First-principles data

Compound, Symmetry, System, Functional, Remark, Result
Mo2C(010) [Pbcn] on a ScBO3(10-11) [R-3c] substrate, -, -, r2SCAN+rVV10, -, d_min (film–substrate) 2.10 Å; dipole-induced potential shift at the interface 0.757 eV
"SrTe(100) [Fm-3m]/CdTe(110) [F-43m] heterojunction, fit 2", -, -, r2SCAN+rVV10 with HSE06 band edges, -, VBO (film − the substrate) 0.0492 eV; CBO (film − the substrate) 0.956 eV
V2AlC(10-10) [P6_3/mmc] on a CrSb(10-10) [P6_3/mmc] substrate, -, -, r2SCAN+rVV10, -, ideal work of separation 1.51 J m-2; d_min (film–substrate) 2.73 Å; work function of the film minus that of the substrate -0.613 eV
"P-6m2 NbN(10-10) on Pm-3m YMg(100), fit 2", -, -, r2SCAN+rVV10, -, ideal work of separation 2.67 J m-2; d_min (film–substrate) 2.18 Å; work function of the film minus that of the substrate 2.53 eV
Sr(0001) [P6_3/mmc] on a KCl(100) [Fm-3m] substrate, -, -, r2SCAN+rVV10, -, d_min (film–substrate) 3.25 Å; dipole-induced potential shift at the interface 1.53 eV
Co2Si(100) [Pnma]/OsAs2(010) [Pnnm], -, -, r2SCAN+rVV10 with HSE06 band edges, this method failed a lab check: a barrier's change between two metals on one substrate, φBn 0.157 eV; φBp 1.10 eV
PdSe2/MoO3 vdW heterojunction, -, -, r2SCAN+rVV10, "unreliable, as it has next to no gap", binding energy Eb 11.9 meV/Å^2; interfacial distance 2.85 Å; interface dipole (ID) -1.35 eV
Bi(0001)/VN(001) interface, -, -, r2SCAN+rVV10, -, film–substrate separation 2.82 Å
AlGaAs2(100) [P-4m2] [zincblende (110)]/MgTe2(110) [Pa-3] heterojunction, -, -, r2SCAN+rVV10 with HSE06 band edges, -, VBO (film − the substrate) 0.115 eV; CBO (film − the substrate) 0.123 eV
C2/c SrAl4O7(100) on P42/mnm TiO2(101), -, -, r2SCAN+rVV10, -, ideal work of separation 0.982 J m-2; d_min (film–substrate) 1.84 Å; dipole-induced potential shift at the interface -1.74 eV
P3121 GaPO4(0001) on Fd-3m Si(111), -, -, r2SCAN+rVV10, -, ideal work of separation 2.22 J m-2; d_min (film–substrate) 1.69 Å; dipole-induced potential shift at the interface 0.173 eV
Be2MgTe3, Cc, -, G0W0@r2SCAN (with r2SCAN's spin-orbit coupling added), -, calculated Eg^dir (G0W0+SOC) 3.67 eV; calculated G0W0+SOC direct–fundamental gap difference 0.55 eV
LiTa3O8, C2/c, -, r2SCAN meta-GGA, -, total magnetic moment per atom 0.0 μ_B/atom
interface of Si1−xGex (x = 0.03125) with Si1−xGex (x = 0.21875) on Si(110), -, -, HSE06 + SOC, -, CBO (second layer − the first layer) 0.0489 eV; VBO (first layer − the second layer) -0.205 eV; calculated band gap of the first layer 1.09 eV; calculated band gap of the second layer 0.938 eV
Cr(110) [Im-3m] on a LaBr3(10-10) [P6_3/m] substrate, -, -, r2SCAN+rVV10, -, d_min (film–substrate) 2.46 Å; dipole-induced potential shift at the interface 0.853 eV
"NbFeSb(100) [F-43m] on a BaSnO3(100) [Pm-3m] substrate, fit 2", -, -, r2SCAN+rVV10, -, ideal work of separation 2.43 J m-2; d_min (film–substrate) 1.95 Å; dipole-induced potential shift at the interface 0.0997 eV
Ag4SiO4(101) [P4_2/n]/Sb2Te3(0001) [R-3m] heterojunction, -, -, r2SCAN+rVV10 with HSE06 band edges, -, VBO (film − the substrate) -0.744 eV; CBO (film − the substrate) 0.842 eV
InGaSb2(100) [P-4m2] [zincblende (110)]/GaSb(110) [F-43m] heterojunction, -, -, r2SCAN+rVV10 with HSE06 band edges, -, VBO (film − the substrate) 0.0979 eV; CBO (film − the substrate) -0.404 eV
MoSi2N4/SnSe2 vdW heterojunction, -, -, r2SCAN+rVV10 with HSE06 band edges, this method failed a lab check: barrier for holes, VBO (bottom layer − the top layer) -0.504 eV
Ba2PCl(01-12) [R-3m]/Na3As(10-10) [P6_3/mmc] heterojunction, -, -, r2SCAN+rVV10 with HSE06 band edges, -, VBO (film − the substrate) -0.260 eV; CBO (film − the substrate) 0.839 eV
Co2Si(100) [Pnma] on an Y3GaO6(110) [Cmc2_1] substrate, -, -, r2SCAN+rVV10, this method failed a lab check: work of separation, ideal work of separation 1.88 J m-2
SnS/BiI3 vdW heterojunction, -, -, r2SCAN+rVV10 with HSE06 band edges, -, CBO (top layer − the bottom layer) 1.63 eV
Ba2Bi2O5(100) [P2_1/c] on a HfS2(0001) [P-3m1] substrate, -, -, r2SCAN+rVV10, -, ideal work of separation 0.525 J m-2; d_min (film–substrate) 2.00 Å; dipole-induced potential shift at the interface -2.10 eV
KCl(100) [Fm-3m]/MoTe2(0001) [P6_3/mmc] heterojunction, -, -, r2SCAN+rVV10 with HSE06 band edges, -, VBO (film − the substrate) -2.25 eV; CBO (film − the substrate) 3.13 eV
LiAlSi(110) [F-43m] on a CuInS2(101) [I-42d] substrate, -, -, r2SCAN+rVV10, -, ideal work of separation 1.34 J m-2; d_min (film–substrate) 2.33 Å; dipole-induced potential shift at the interface -0.973 eV
ScNbO4(110) [P2/c]/Xe(110) [Fm-3m] heterojunction, -, -, r2SCAN+rVV10 with HSE06 band edges, -, VBO (film − the substrate) 0.149 eV; CBO (film − the substrate) -1.68 eV
tetragonal Mo2N, -, (101) slab, r2SCAN meta-GGA, -, surface formation energy 2.3 J m-2
Zr3Si(110) [P4_2/n] on a GdTaO4(001) [P2/c] substrate, -, -, r2SCAN+rVV10, -, d_min (film–substrate) 2.14 Å; dipole-induced potential shift at the interface 0.169 eV
"Pnma YScO3(001) on Cmc21 HfGeTe4(010), fit 2", -, -, r2SCAN+rVV10 with HSE06 band edges, -, VBO (film − the substrate) -2.49 eV; CBO (film − the substrate) 3.16 eV
SrY2O4(001) [Pnma]/ZnTe(110) [F-43m] heterojunction, -, -, r2SCAN+rVV10 with HSE06 band edges, -, VBO (film − the substrate) -2.11 eV; CBO (film − the substrate) 1.16 eV
La2Zr2O7(110) [Fd-3m]/GaAs(110) [F-43m] heterojunction, -, -, r2SCAN+rVV10 with HSE06 band edges, -, VBO (film − the substrate) -3.31 eV; CBO (film − the substrate) 0.932 eV
Fm-3m Co(111) on P63/mmc MnTe(10-12), -, -, r2SCAN+rVV10 with HSE06 band edges, this method failed a lab check: a barrier's change between two metals on one substrate, φBn 0.467 eV; φBp 0.598 eV